Ga3Al5P4As4 [R3m, No. 160], neutral Al vacancy (site 3 of 5), 48-atom cell / mTASK / net μ_spin per cell 2.975 μB / maximum site-projected spin moment 0.347 μB